When interstitial H near the interface of Al2O3 on In-terminated InP(001) (0.3 Å into the InP from interface 2, the lower cation-terminated (001) face of InP against Al2O3, bonded to 1 O at charge +1, bonded to 1 O at charge -1, Fermi level at the VBM of InP, against H2 molecules) is calculated with HISS (remark: one site in one model; the H stays a proton, with its electrons on the stack's own atoms; not converged with the cell's size; not checked against measurements), the ΔH_f (q = -1) is 2.20 eV.

When an O vacancy in amorphous In-Si oxide (In:Si = 5:1) (mean over 4 sites with 3 In around the O site, Fermi level at the conduction band minimum, against ½O2) is calculated with HSE06 (remark: a learned potential made the glass; not checked against measurements; some of its traps are shallow in r2SCAN, and may ionise in a larger cell), the charged-state formation energy (q = 0) is 3.20 eV.

When SiHCl2 at Si-terminated WSi2(112) (tetragonal polymorph) precovered by 4.8 CH3 per nm² (1.24 nm² cell) is calculated with RPBE//rev-vdW-DF2 (remark: the same calculation in rev-vdW-DF2 missed its lab check on clean surfaces; the surface itself rearranges; the layer rearranges into a higher form than its reference, and a lower one may exist), the E_form (ref. HCl(g), SiH4(g), H2(g)) is -0.20 eV.

We ran rev-vdW-DF2 on CH2CHC at Al-terminated ZrAl3(110) (D0₂₃ phase) (remark: this method missed its lab check) and found that its ΔE_form (ref. CH4(g) and H2(g)) is 3.18 eV.

When oxygen interstitial (O_i) in amorphous In-Ga oxide with In:Ga = 1:1 (at a site where it rests at charge 0 as a peroxide ion, with O bonded to Ga at 1.91 Å, In at 2.38 Å, and O bonded to In at 2.12 Å, In at 2.13 Å, Fermi level at the conduction band minimum, against ½O2) is calculated with HISS (remark: a learned potential made the glass; not checked against measurements, and a related check on crystals missed; one site in one model), the charged-state formation energy (q = 0) is 0.93 eV and the charged-state formation energy (q = -2) is -1.21 eV.

When cyclo-[CH2CH2CH2CH2CH] on Al-terminated Ni2Al3(10-11) is calculated with optB88-vdW//rev-vdW-DF2 (remark: the same calculation in rev-vdW-DF2 missed its lab check), the ΔE_form (ref. CH4(g) and H2(g)) is 2.93 eV.

We ran r2SCAN+rVV10//rev-vdW-DF2 on SiH3SiHSiH3 adsorbed on Si-terminated NbSi2(10-12) precovered with 16.3 F per nm² (1.53 nm² cell) (remark: the same calculation in rev-vdW-DF2 missed its lab check on clean surfaces; the surface itself rearranges; the layer rearranges into a lower form than its reference; the layer has a lower arrangement that the search missed; may include a further rebuilding of the surface) and found that its ΔE_form (ref. SiH4(g) and H2(g)) is -0.25 eV.

We ran RPBE//rev-vdW-DF2 on Me-amd adsorbed on Si-terminated NiSi2(111) precovered with 5.2 CH3 per nm² (1.15 nm² cell, Me-amd: N,N'-dimethylacetamidinate) (remark: the same calculation in rev-vdW-DF2 missed its lab check on clean surfaces) and found that its E_form (ref. CH4(g), NH3(g), H2(g)) is 5.87 eV and its change in adsorption energy relative to the clean surface (positive = weaker binding) is 0.97 eV.

We ran HSE06 on interstitial O near the a-La2O3/a-SiO2 interface (2.0 Å into the amorphous SiO2 from interface 1, bonded to 1 La + 1 O + 1 Si at charge 0, bonded to 2 Si at charge -2, Fermi level at the VBM of amorphous La2O3, against O2 molecules) (remark: one site in one model; includes a wider rearrangement of the stack; not checked against measurements) and found that its ΔH_f (q = -2) is 3.23 eV.

When Si in place of C close to the boundary between the SiO2 film and the 4H-SiC(11-20) substrate (0.5 Å into the 4H-SiC from interface 1, at a site bonded to 4 Si, Fermi level at the VBM of 4H-SiC, against Si and graphite) is calculated with HSE06 (remark: one site in one model; includes a wider rearrangement of the stack; involves a charge that breaks a bond of the interface's own; not checked against measurements), the ΔH_f (q = +1) is 2.89 eV, the ΔH_f (q = -1) is 6.74 eV and the ΔH_f (q = -2) is 9.57 eV.

When an O vacancy near the interface of SiO2 on polar Al0.25Ga0.75N surfaces (5.8 Å into the amorphous SiO2 from interface 2, the N face, (000-1), of Al0.25Ga0.75N against SiO2, at a site bonded to 2 Si, Fermi level at the VBM of Al0.25Ga0.75N, against O2 molecules) is calculated with HSE06 (remark: one site in one model; not checked against measurements), the ΔH_f (q = 0) is 5.25 eV.

We ran rev-vdW-DF2 on adsorbed SiHI2 on the mixed Ni/Si-terminated (111) surface of NiSi with an ethylcyclopentadienyl (EtCp) precoverage of 1.9 per nm² (1.54 nm² cell) (remark: this method missed its lab check on clean surfaces) and found that its E_form (ref. HI(g), SiH4(g), H2(g)) is -2.84 eV.

When Al(CH3) on Al-terminated NiAl(100) is calculated with RPBE//rev-vdW-DF2 (remark: the same calculation in rev-vdW-DF2 missed its lab check), the formation energy with Al(s), CH4(g) and H2(g) as reference states is -0.44 eV.

We ran HISS on a near-interface O interstitial at SiO2 on GaN(1-100) (0.7 Å into the amorphous SiO2 from interface 1, bonded to 2 Ga + 1 Si at charge +2, bonded to 1 Ga + 1 Si at charge -2, Fermi level at the VBM of GaN, against O2 molecules) (remark: one site in one model; not checked against measurements) and found that its ΔH_f (q = 0) is 0.03 eV, its ΔH_f (q = -1) is 3.58 eV and its ΔH_f (q = -2) is 7.11 eV.

When oxygen interstitial (O_i) in amorphous In-Ga oxide with In:Ga = 1:5 (at a site where it rests at charge 0 as a peroxide ion, with O bonded to Ga at 1.87 Å, Ga at 2.12 Å, and O bonded to Ga at 1.89 Å, Fermi level at the conduction band minimum, against ½O2) is calculated with HSE06 (remark: a learned potential made the glass; not checked against measurements, and a related check on crystals missed; one site in one model; includes a lasting rearrangement of the glass), the charged-state formation energy (q = -2) is -1.90 eV.

When interstitial O near the a-HfO2/a-InGa3Zn2O8 interface (0.4 Å into the amorphous InGa3Zn2O8 from interface 2, bonded to 1 Ga + 1 Hf + 1 O at charge 0, bonded to 1 Ga + 2 Hf + 1 Zn at charge -2, Fermi level at the VBM of amorphous InGa3Zn2O8, against O2 molecules) is calculated with r2SCAN (remark: one site in one model; not checked against measurements), the ΔH_f (q = 0) is 0.44 eV, the ΔH_f (q = -1) is 1.56 eV and the ΔH_f (q = -2) is 2.32 eV.